DFT results

The reaction [C6H5FN]* + MoCl5 → Cl* + [C6H5FN]MoCl4 at a full inhibitor layer of FC6H4NH2 (bound by FC6H4NH2 + OH* → C6H5NF* + H2O; 3.6 per nm²), less one molecule per cell, on OH-terminated amorphous Al2O3 (7.2 OH nm⁻²) (1.11 nm² cell, gas at 10 Pa) was studied in transition-state theory on rev-vdW-DF2//r2SCAN+rVV10 (remark: not checked against measurements; from a constrained structure, not a true saddle; one patch of a glass that a learned potential made; the products lie above the transition state; the slab has a lower form; with estimated vibrations), where its base-10 logarithm of the unimolecular rate constant from the adsorbed state in s⁻¹ at 400 °C equals 6.0.
The reaction [C6H6N]* + MoCl5 → Cl* + [C6H6N]MoCl4 at a full inhibitor layer of aniline (bound by aniline + OH* → C6H6N* + H2O; 3.8 per nm²) on native-oxide model for ruthenium consisting of a disordered RuO2 layer on Ru(0001) with 3.8 OH per square nanometre (1.57 nm² cell, gas at 10 Pa) was studied in transition-state theory on rev-vdW-DF2//r2SCAN+rVV10 (remark: not checked against measurements; a structure isn't fully relaxed; from a constrained structure, not a true saddle; its electronic state is in doubt; one patch of a glass that a learned potential made; the adsorbed precursor is ionized, so this holds only at about one per cell; with estimated vibrations), where its Arrhenius activation energy of the surface reaction starting from the adsorbed state at 400 °C equals 1.17 eV and its base-10 logarithm of the unimolecular rate constant from the adsorbed state in s⁻¹ at 400 °C equals 2.3.
Within transition-state theory on r2SCAN+rVV10, HfCl4 adsorbed on a full inhibitor layer of 1,2-ethanedithiol (bound by ethanedithiol → C2H5S2* + ½ H2; 6.1 per nm²) on Cu (111), bare (1.48 nm² cell) (remark: not checked against measurements; with estimated vibrations) is found to have an Arrhenius activation energy of molecular desorption at 250 °C of 0.66 eV, a log₁₀ of the Arrhenius prefactor for desorption of the intact molecule, in s⁻¹, at 250 °C of 16.8, a log10(k_des/s⁻¹) for molecular desorption at 150 °C of 9.0, a log10(k_des/s⁻¹) for molecular desorption at 250 °C of 10.5 and a log10(k_des/s⁻¹) for molecular desorption at 350 °C of 11.5.
Within transition-state theory on rev-vdW-DF2//r2SCAN+rVV10, the reaction Ru(acac)3 → C15H20O6Ru* + H* (by C-H scission; Ru(acac)3 = tris(acetylacetonato)ruthenium) on bare C54-phase TiSi2(001) (1.57 nm² cell, gas at 10 Pa) (remark: this method missed its lab check on sticking probabilities; assumes that the H is carried off; crowded by its periodic images; other bonds change too; the adsorbed molecule has a nearly broken bond; the slab has a lower form) is found to have a lg(r_net / s⁻¹) per site, competing pathways excluded, T = 150 °C of 2.2, a lg(r_net / s⁻¹) per site, competing pathways excluded, T = 250 °C of 3.8, a lg(r_net / s⁻¹) per site, competing pathways excluded, T = 350 °C of 4.0 and a lg(r_net / s⁻¹) per site, competing pathways excluded, T = 450 °C of 4.0.
Within r2SCAN+rVV10, the reaction MoCl5 → MoCl5* (between the inhibitors) at a full inhibitor layer of ethanol (bound by EtOH → C2H5O* + ½ H2; 5.4 per nm²) on Co (0001), bare (1.47 nm² cell) (remark: not checked against measurements; the inhibitors move aside, over an unknown barrier) is found to have a reaction energy to the adsorbed products, relative to the separated reactants of -2.72 eV.
Hydridodimethylaluminium adsorbed on a full inhibitor layer of (dimethylamino)trimethylsilane (bound by SiMe3(NMe2) + H* → SiC3H9* + C2H7N; 2.8 per nm²) on OH-terminated amorphous SiO2 (4.1 OH nm⁻²) (1.45 nm² cell) was studied in HSE06-D3(BJ)//r2SCAN+rVV10 (remark: not checked against measurements; one patch of a glass that a learned potential made; the slab has a lower form), where its adsorption energy of the intact molecule, negative when bound equals -0.71 eV.
The reaction Ru(tmm)(CO)3 → Ru(tmm)(CO)2* + CO (Ru(tmm)(CO)3 = tricarbonyl(trimethylenemethane)ruthenium) on Si0.5Ge0.5(100) whose mixed Si-Ge dimers bear OH on Si and H on Ge, on alternating sides of the row (1.22 nm² cell) was studied in ωB97M-V//r2SCAN+rVV10 (remark: r2SCAN+rVV10 missed its lab check on barriers; one random arrangement of the alloy), where its activation barrier relative to the adsorbed state equals 1.58 eV and its saddle-point energy relative to the isolated reactants equals 0.97 eV.
Within transition-state theory on r2SCAN+rVV10, the reaction Co(CO)3(NO) → O* + C3CoNO3* on bare TiN(100) surface (1.16 nm² cell, gas at 10 Pa) (remark: this method missed its lab check on sticking probabilities; its electronic state is in doubt; other bonds change too; the adsorbed molecule has a nearly broken bond) is found to have a lg(r_net / s⁻¹) per site, competing pathways excluded, T = 150 °C of 4.3, a lg(r_net / s⁻¹) per site, competing pathways excluded, T = 250 °C of 4.2, a lg(r_net / s⁻¹) per site, competing pathways excluded, T = 350 °C of 4.2 and a lg(r_net / s⁻¹) per site, competing pathways excluded, T = 450 °C of 4.2.
Within optB88-vdW//r2SCAN+rVV10, an inhibitor layer of iodoethane (bound by EtI → C2H5* + I*) on Mo (110), bare (1.54 nm² cell) (remark: r2SCAN+rVV10 missed its lab check on layers' densities and losses) is found to have a mean reaction energy of the molecules added between 0 and 0.7 per nm² of -3.47 eV.
Within transition-state theory on optB88-vdW//r2SCAN+rVV10, the reaction [C4H9S]* + HfCp(NMe2)3 → NMe2* + [C4H9S]Hf(C5H5)(NMe2)2 (HfCp(NMe2)3 = (cyclopentadienyl)tris(dimethylamido)hafnium) at a full inhibitor layer of butanethiol (bound by BuSH → C4H9S* + ½ H2; 6.1 per nm²) on W (110), bare (1.48 nm² cell, gas at 10 Pa) (remark: not checked against measurements; an inhibitor lifts off the surface, over an unknown barrier; from a constrained structure, not a true saddle; with estimated vibrations) is found to have a base-10 logarithm of the unimolecular rate constant from the adsorbed state in s⁻¹ at 250 °C of -73.0.
The reaction MoCl5 → MoCl4* + Cl* at a full inhibitor layer of trimethoxy(propyl)silane (bound by Si(nPr)(OMe)3 + H* → SiC5H13O2* + CH4O; 2.5 per nm²) on amorphous HfO2 with 6.7 OH per nm² (1.19 nm² cell, gas at 10 Pa) was studied in transition-state theory on optB88-vdW//r2SCAN+rVV10 (remark: not checked against measurements; a product has no bond to the surface, and might desorb; a surface atom is drawn up, over an unknown barrier; from a constrained structure, not a true saddle; one patch of a glass that a learned potential made; with estimated vibrations), where its lg(r_net / s⁻¹) per site, competing pathways excluded, T = 250 °C equals -11.2, its lg(r_net / s⁻¹) per site, competing pathways excluded, T = 400 °C equals -9.2 and its lg(r_net / s⁻¹) per site, competing pathways excluded, T = 550 °C equals -7.9.
Within transition-state theory on optB88-vdW//r2SCAN+rVV10, HfCl4 adsorbed on a full inhibitor layer of ethanol (bound by EtOH → C2H5O* + ½ H2; 5.7 per nm²) on Ru (0001), bare (1.57 nm² cell) (remark: not checked against measurements; it binds more strongly between the inhibitors; with estimated vibrations) is found to have a log10(k_des/s⁻¹) for molecular desorption at 150 °C of 12.2 and a log10(k_des/s⁻¹) for molecular desorption at 250 °C of 13.0.
MoCl5 adsorbed on a full inhibitor layer of trimethoxy(propyl)silane (bound by Si(nPr)(OMe)3 + H* → SiC5H13O2* + CH4O; 2.3 per nm²), less one molecule per cell, on hydroxylated m-ZrO2(-111) with 4.5 × 10¹⁴ bridging OH/cm² (1.33 nm² cell, gas at 10 Pa) was studied in transition-state theory on optB88-vdW//r2SCAN+rVV10 (remark: not checked against measurements; with estimated vibrations), where its base-10 logarithm of the equilibrium fractional coverage of the intact adsorbate at 400 °C, without reactions equals -2.7.
Within transition-state theory on r2SCAN+rVV10, the reaction MoCl5 → MoCl4* + Cl* at a full inhibitor layer of (dimethylamino)trimethylsilane (bound by SiMe3(NMe2) + H* → SiC3H9* + C2H7N; 2.8 per nm²) on hydroxylated wurtzite ZnO(0001), with 5.6 bridging OH per nm² (1.44 nm² cell, gas at 10 Pa) (remark: not checked against measurements; from a constrained structure, not a true saddle; the polar slab has an unscreened field; the top may be a constrained point on the way into the layer; with estimated vibrations) is found to have a log10 of the pre-exponential factor for the reaction from the adsorbed state in s⁻¹ at 400 °C of 11.4 and a base-10 logarithm of the unimolecular rate constant from the adsorbed state in s⁻¹ at 400 °C of 7.5.
MoCl5 adsorbed on a full inhibitor layer of butanethiol (bound by BuSH → C4H9S* + ½ H2; 7.0 per nm²) on bare Rh(111) (0.99 nm² cell) was studied in rev-vdW-DF2//r2SCAN+rVV10 (remark: not checked against measurements; its electronic state is in doubt; r2SCAN+rVV10's magnetism here may be an artefact; the adsorbed precursor is ionized, so this holds only at about one per cell), where its adsorption energy of the intact molecule, negative when bound equals -0.90 eV.
Within transition-state theory on rev-vdW-DF2//r2SCAN+rVV10, the reaction Ru(C5H5)(CO)2* + H2 → RuH(CO)2* + CpH on β-Si3N4(0001) with 6.0 OH and 6.0 NH per nm², carrying the product of O-H* + RuCpEt(CO)2 → O-Ru(C5H5)(CO)2* + C2H6 (1.50 nm² cell, gas at 10 Pa) (remark: not checked against measurements; a lower path may exist; the slab has a lower form; with estimated vibrations) is found to have a base-10 logarithm of the unimolecular rate constant from the adsorbed state in s⁻¹ at 250 °C of -6.8.
Tricarbonyl(trimethylenemethane)ruthenium adsorbed on a full inhibitor layer of aniline (bound by aniline + OH* → C6H6N* + H2O; 2.7 per nm²) on amorphous MoO3 slab with a surface OH density of 4.1 per nm², modeling the native oxide on molybdenum (1.46 nm² cell) was studied in r2SCAN+rVV10 (remark: not checked against measurements; one patch of a glass that a learned potential made), where its adsorption energy of the intact molecule, negative when bound equals -0.78 eV.
The reaction O-H* + HfCl4 → O-HfCl3* + HCl at a full inhibitor layer of butylphosphonic acid (bound by BuPO3H2 → PC4H10O3* + H*; 2.8 per nm²), less one molecule per cell, on wurtzite CoO(0001) with 5.7 bridging OH per nm² (a model of native cobalt oxide) (1.40 nm² cell, gas at 10 Pa) was studied in transition-state theory on optB88-vdW//r2SCAN+rVV10 (remark: not checked against measurements; a surface atom is drawn up, over an unknown barrier; from a constrained structure, not a true saddle; the separated products may be too high; this method nearly closes the oxide's gap; with estimated vibrations), where its lg(r_net / s⁻¹) per site, competing pathways excluded, T = 150 °C equals -4.1, its lg(r_net / s⁻¹) per site, competing pathways excluded, T = 250 °C equals -0.8 and its lg(r_net / s⁻¹) per site, competing pathways excluded, T = 350 °C equals 1.4.
Tricarbonyl(trimethylenemethane)ruthenium adsorbed on a full inhibitor layer of pyridine (bound by pyridine → C5H4N* + ½ H2; 4.2 per nm²) on Pt (111), bare (1.67 nm² cell) was studied in r2SCAN+rVV10 (remark: not checked against measurements), where its adsorption energy of the intact molecule, negative when bound equals -0.51 eV.
The reaction MoO2Br* + H2 → MoHOBr(OH)* on amorphous TiO2 with 4.1 OH per nm², carrying the product of O-H* + MoO2Br2 → O-MoO2Br* + HBr (1.46 nm² cell) was studied in r2SCAN+rVV10 (remark: one patch of a glass that a learned potential made; the precursor's own reaction is doubtful), where its qB(reacting Mo, TS) from Bader charge analysis equals 2.53 e and its qB(reacting O, TS) from Bader charge analysis equals -1.04 e.
Within rev-vdW-DF2//r2SCAN+rVV10, the reaction BuSH → SBu* + H* (by S-H scission, with the H going to the surface's N; BuSH = butanethiol) on bare cubic TaN(100), distorted (1.54 nm² cell) (remark: not checked against measurements; a structure isn't fully relaxed; its electronic state is in doubt; the ideal slab's distortion is peculiar to this cell) is found to have a reaction energy to the adsorbed products, relative to the separated reactants of -1.25 eV.
The reaction N-H* + Hf(NMe2)4 → N-Hf(NMe2)3* + HNMe2 (Hf(NMe2)4 = tetrakis(dimethylamido)hafnium) at a full inhibitor layer of (dimethylamino)trimethylsilane (bound by SiMe3(NMe2) + H* → SiC3H9* + C2H7N; 2.5 per nm²) on a-Si2N2O surface with 1.7 NH2 nm⁻², 3.4 OH nm⁻² and 3.4 NH nm⁻² (1.18 nm² cell, gas at 10 Pa) was studied in transition-state theory on ωB97M-V//r2SCAN+rVV10 (remark: not checked against measurements; its edge-sharing tetrahedra may be unusually reactive; one patch of a glass that a learned potential made; the slab has a lower form; with estimated vibrations), where its lg(r_net / s⁻¹) per site, competing pathways excluded, T = 150 °C equals -25.4, its lg(r_net / s⁻¹) per site, competing pathways excluded, T = 250 °C equals -22.3 and its lg(r_net / s⁻¹) per site, competing pathways excluded, T = 350 °C equals -20.2.
H2 adsorbed on OH-terminated amorphous Ta2O5 (4.7 OH per nm²) carrying O-Ru(C5H5)(CO)2* formed via O-H* + RuCpEt(CO)2 → O-Ru(C5H5)(CO)2* + C2H6 (1.27 nm² cell) was studied in transition-state theory on optB88-vdW//r2SCAN+rVV10 (remark: not checked against measurements; one patch of a glass that a learned potential made; the slab has a lower form), where its log10(k_des/s⁻¹) for molecular desorption at 150 °C equals 12.9, its log10(k_des/s⁻¹) for molecular desorption at 250 °C equals 12.9, its log10(k_des/s⁻¹) for molecular desorption at 350 °C equals 12.9 and its log10(k_des/s⁻¹) for molecular desorption at 450 °C equals 12.9.
Within transition-state theory on ωB97M-V//r2SCAN+rVV10, the reaction O-H* + Hf(MeCp)2Me(OMe) → O-Hf(MeCp)2Me* + MeOH (Hf(MeCp)2Me(OMe) = methoxo(methyl)bis(methylcyclopentadienyl)hafnium) on OH-terminated amorphous InGaZnO4 (6.9 OH nm⁻²) (1.16 nm² cell, gas at 10 Pa) (remark: r2SCAN+rVV10 missed its lab check on sticking probabilities; one patch of a glass that a learned potential made; the slab has a lower form; with estimated vibrations) is found to have a lg(r_net / s⁻¹) per site, competing pathways excluded, T = 150 °C of 4.1, a lg(r_net / s⁻¹) per site, competing pathways excluded, T = 250 °C of 4.1, a lg(r_net / s⁻¹) per site, competing pathways excluded, T = 350 °C of 3.6 and a lg(r_net / s⁻¹) per site, competing pathways excluded, T = 450 °C of 2.7.